Computed values

Bi2Ca12O3PSb3 (Fmm2, orthorhombic) by HSE → calculated energy gap 1.6 eV
CNb (I4/mmm, tetragonal), Mo incorporated on the Nb sublattice (Mo_Nb), -0.8% (001) epitaxial strain, dopant fraction 1/16 by GGA-PBEsol → density of states within about 0.4 eV of the Fermi energy 0.363 states/eV per atom
AsAuBiBr (R3m, rhombohedral), sheet, 2 ML by PBE+D3(BJ) → cleavage energy 0.5 J m-2
FeMnNi2 (I-4m2, tetragonal), (100)-oriented surface, slab thickness = 3.6 Å by LDA → density of states within about 0.2 eV of the Fermi energy 1.065 states/eV per atom, maximum spin magnetic moment on a single atom 4.275 μB
BiSbSe3, sheet by GGA-PBEsol (remark: doubtful) → electron affinity (EA) 5.1 eV
BiSSbSeTe (P2/m, monoclinic) by PET-MAD-S 1.6+D3(BJ) (machine-learned potential) → E_form -0.3 eV atom⁻¹
CdCuTh4 (I422, tetragonal) by LDA (remark: doubtful: it includes the strain energy of another functional's geometry) → excess enthalpy over a mechanical mixture of I4/mcm Th2Cu and I4/mcm Th2Cd 34.50 meV per atom
AlAs2Ga (Pmn21, orthorhombic), (100)-oriented surface, slab thickness = 8.1 Å by LDA (remark: doubtful: it includes the strain energy of another functional's geometry) → surface formation energy 0.8 J m-2
As2Br2HfZr (P2/m, monoclinic), sheet, 2 ML by PBE+D3(BJ) → cleavage energy 0.5 J m-2
InGaPAs (Pmn21), (100) surface, 4.1 Å film by LDA → electron affinity (EA) 3.8 eV
MgSSeZn (P3m1, trigonal), Te incorporated on the Se sublattice (Te_Se), sublattice concentration 1/9 by HSE → calculated largest energy gap near the Fermi level 3.005 eV, calculated E_gap (HOMO-LUMO) 3.005 eV
MoSe2Te2W (P3m1, trigonal), I incorporated on the Te sublattice (I_Te) (next to 3 W), sublattice concentration 1/8 by r2SCAN+D3(BJ)-ATM → calculated largest energy gap near the Fermi level 0.391 eV, calculated E_gap (HOMO-LUMO) 0.000 eV
B1 OZn, (110)-oriented surface, slab thickness = 6.0 Å by HSE → electron affinity (EA) 4.6 eV [lab value: OZn (P63mc): electron affinity = 4.35 eV (approximate)]
beta-InSe, sheet, 3 ML by PBE+D3(BJ) → VBM depth below vacuum 5.5 eV
C15 Al2Ca, neutral interstitial N (N_i), 24-atom supercell by PBE+D3(BJ) → density of states within about 0.4 eV of the Fermi energy 0.450 states/eV per atom
InPd2Sb (Pmn21, orthorhombic), (100)-oriented surface, slab thickness = 5.9 Å by r²SCAN → density of states within about 0.2 eV of the Fermi energy 0.528 states/eV per atom
GeO2 (C2/m, monoclinic), vanadium incorporated on the Ge sublattice (5-fold site), sublattice concentration 1/12 by r²SCAN (remark: doubtful: it includes the strain energy of another functional's geometry) → energy of substitution -3.0 eV
HfSe4V (C2/m, monoclinic), sheet, 1L by HSE → magnetic moment 0.2 μB/atom
CrSi2 (I4/mmm, tetragonal), (110)-oriented surface, slab thickness = 4.3 Å by r²SCAN (remark: doubtful) → density of states within about 0.2 eV of the Fermi energy 0.799 states/eV per atom
AsGa2P (R3m, rhombohedral), (11-20)-oriented surface, slab thickness = 5.8 Å by LDA → surface formation energy 0.9 J m-2
LiZn (Fd-3m, cubic), (001)-oriented surface, slab thickness = 8.9 Å by PBE+D3(BJ) → density of states within about 0.2 eV of the Fermi energy 0.384 states/eV per atom
Co2Fe2NiPt (Amm2, orthorhombic), (010)-oriented surface, slab thickness = 5.5 Å by r²SCAN (remark: doubtful: it includes the strain energy of another functional's geometry) → surface formation energy 2.4 J m-2
C5HfTa4 (R-3m, rhombohedral) by MACE-MPA-0 (machine-learned potential) → compression modulus 365 GPa
C2SiSn (P3m1, trigonal), Ga incorporated on the Si sublattice (Ga_Si) (site 1 of 2), sublattice concentration 1/8 by LDA → calculated largest energy gap near the Fermi level 1.455 eV, calculated E_gap (HOMO-LUMO) 0.000 eV